First-principles data

Calculations on Cd incorporated on the In sublattice in tetragonal NaAgIn2Te4 in I-42m, no. 121 (sublattice concentration 1/8) with r2SCAN yield an energy of substitution of 0.65 eV. Calculations on a rhombohedral Ca4Ga2Al(10-11) slab in R-3m, no. 166 (4.4 Å thick layer) with LDA yield a workfunction of 2.57 eV.